Computed values

RbMnPu$_2$Se$_4$ [#63] by r²SCAN+rVV10 => magnetic moment 0.75 Bohr magnetons per atom
Cu$_5$Zn$_2$ [#15] by r2SCAN => real part ε$_1$ of the complex permittivity for 633 nm light -21, imaginary part of the dielectric function at 633 nm 7.2
ordered TlI$_{0.2}$Cl$_{0.8}$ [#12] by r²SCAN+rVV10 => 6s-projected electron count per Tl site in the occupied bands 1.9, Tl 6s-band center vs. VBM (occupied states) -3.74 eV, 6p-projected electron count per Tl site in the occupied bands 0.8, 5p-projected electron count per I site in the occupied bands 5.2, I 5p-band center vs. VBM (occupied states) -1.43 eV, 3p-projected electron count per Cl site in the occupied bands 5.4
C$_{12}$H$_{14}$Br$_2$N$_2$PdS [#2] by r²SCAN+rVV10 => electron effective mass at 16° from the b axis 1.2 m0, effective mass of electrons at an angle of 21° to [011] 2.2 m0, effective mass of conduction electrons along a direction inclined 4° to the reciprocal lattice vector a* 13 m0